First-principles data

Calculations on Sb6SSe2Te6 (Cm) with PBE+D3(BJ) (remark: doubtful: the gap is so narrow that the bands may be inverted) yield an electron band mass of 0.19 m₀.

With PBE, we obtain for a 2D form of SnGeH (fluorine replacing the outermost hydrogen) an electron work function of 7.31 eV.

With r2SCANh+D4, we obtain for Ga3Al9O16N2 (P1) (middle pair) a calculated energy separation between the highest filled and lowest empty states of 2.933 eV, a net spin magnetisation per cell of 2 Bohr magnetons and a highest spin moment of any atom of 0.625 Bohr magnetons.

With PBE, we obtain for the Cu_Cr defect (site 3 of 4) in Cr4Mo4CN7 (P3m1) (25% Cu doping) (remark: doubtful) a DOS within ~0.4 eV of E_F of 0.548 states/eV per atom.

With PBEsol, we obtain for Ni3O4 (Fd-3m) a cell length a of 8.017 angstrom.

With r2SCAN, we obtain for ordered Sc0.8In0.2N (1 1 0) (I4/mmm) (film thickness 6.8 Å) a mean distance to the closest neighbouring atom of 2.206 angstrom, an extent of the slab's atomic coordinates along the surface normal of 4.635 angstrom and a shortest interatomic contact of 2.176 angstrom.

Calculations on As5SbSe2Te7 (P3m1) with PBEsol yield a calculated energy separation between the highest filled and lowest empty states of 0.027 eV.

Calculations on ordered Ge0.5Si0.5O2 (0 1 0) (P21212) (film thickness 9.4 Å) with MS2 (remark: doubtful: it includes the strain energy of another functional's geometry) yield a surface formation energy of 1.38 J/m².

With r2SCAN, we obtain for InTi (P-6m2) a DOS within ~0.2 eV of E_F of 0.762 states/eV per atom, an average Fermi velocity of 3.640 10⁵ m/s, a spin polarization around the Fermi energy of -27.61 % and a highest spin moment of any atom of 0.800 Bohr magnetons.

With PBE, we obtain for the (100) surface of HfTiO4 (Pmn21) (3.9 Å film) a surface formation energy of 0.42 J/m².

With PBE, we obtain for a neutral Lu-on-Ru antisite in LuRu2Si2 (I4/mmm) (25-atom cell) an avg. 1NN radial relaxation around the defect (+ outward, − inward) of 0.243 angstrom and a largest displacement of a host atom of 0.245 angstrom.

Calculations on N substituting for O (5-fold site) in SrRuO3 (Imma) (1 in 18) with PBEsol yield a substitution energy E_sub of 2.15 eV.

Calculations on K2BiAsSnS6 (P3) with PBEsol yield a hole effective mass m_h* harmonically averaged over directions of 0.820 m₀.

With r2SCAN, we obtain for the (010) surface of Ta2WMo2 (Fmmm) (9.1 Å film) a DOS within ~0.2 eV of E_F of 0.723 states/eV per atom.

Calculations on Mg substituting for Si (next to 4 Ge) in Ge3Si2C (P3m1) (1 in 8) with PBEsol yield a DOS within ~0.4 eV of E_F of 0.207 states/eV per atom.

With PET-OMat-S (machine-learned potential), we obtain for Pd6SiGe2 (P-6) a formation enthalpy of -0.58 eV atom⁻¹.

With PBE, we obtain for the Ba_La defect in Pd2LaGe2 (I4/mmm) (1/5 substitution) a DOS within ~0.4 eV of E_F of 0.621 states/eV per atom.

With r2SCAN+rVV10, we obtain for ordered Ba0.5Sr0.5Si2 (C2221) a formation enthalpy of -0.46 eV atom⁻¹.

With PBE+D2, we obtain for the neutral N_Ge defect in GeSi2N4 (Cc) (28-atom cell, chemical potentials of the pure elements) (remark: doubtful: it includes the strain energy of another functional's geometry) an E_form of 7.04 eV.

Calculations on a neutral Sb vacancy (site 1 of 2) in Al6PAs3Sb2 (Pmm2) (24-atom cell) with SCAN (remark: doubtful) yield a net spin magnetisation per cell of 0.990 Bohr magnetons.

Calculations on the N_O defect (next to 1 Hf and 2 W) in TiW2HfO8 (Cmmm) (1/16 substitution) with PBEsol (remark: doubtful: the average over energy may be far from the value at the Fermi level itself, and can even change the other way) yield a DOS within ~0.4 eV of E_F of 0.396 states/eV per atom.

With LDA, we obtain for Br substituting for Se (site 6 of 7) in TiPt3SSe7 (Pm) (7.14% Br) (remark: doubtful) a DOS within ~0.4 eV of E_F of 0.295 states/eV per atom.

Calculations on the (010) surface of GaAl3As3Sb (Cm) (4.1 Å film) with PBE+D3(BJ) yield a calculated E_g (direct) of 1.883 eV.

Calculations on the Se_Cl defect in ZnLi2Cl4 (I41/amd) (1/16 substitution) with SevenNet-l3i5 (machine-learned potential) yield a substitution energy E_sub of 2.68 eV.

Calculations on HfSiC2 (R3m) with PBEsol yield a cell length a of 3.279 angstrom, a unit-cell parameter c of 16.69 angstrom, a crystallographic density D_x of 7.392 g/cm^3, a mean distance to the closest neighbouring atom of 1.963 angstrom and a shortest interatomic contact of 1.891 angstrom.

Calculations on Ge (1 1 0) (Ia-3) (4.9 Å thick hydrogen-passivated film) with rSCAN (remark: doubtful: it includes the strain energy of another functional's geometry) yield a surface energy γ relative to the bulk crystal and gas-phase H2 of 0.276 J/m².

With PBEsol, we obtain for a neutral Sn vacancy in SnSi3C4 (P3m1) (under -1.5% of biaxial strain in the (0001) plane (on the ordered crystal's own axes), 32-atom cell, from the pure elements) an E_form of 3.85 eV.

With PBEsol, we obtain for CuAgI2 (11-20) (P3m1) (film thickness 4.3 Å) a calculated E_g (direct) of 2.124 eV.

Calculations on the (11-20) surface of Sn2GeSeTe2 (P3m1) (4.3 Å film) with revTPSS yield a conduction band minimum below the vacuum level of 3.77 eV.

With HSE06@PBE, we obtain for Y2LiNaSe4 (0 1 0) (C2/m) (film thickness 4.1 Å) a conduction band minimum below the vacuum level of 2.29 eV.

With PET-OMAD-S (machine-learned potential), we obtain for SnSi2 (C2/m) a volume of 24.2 Å³ per atom.

With PBE, we obtain for TaAgK2S4 (0 1 0) (Fddd) (film thickness 6.8 Å) a VBM depth below vacuum of 4.96 eV.